Computed values

[r2SCAN] Ba2SrCu3As3 (space group R32), +0.5% uniaxial strain along [11-20]: average volume per atom = 24.2 Å^3/atom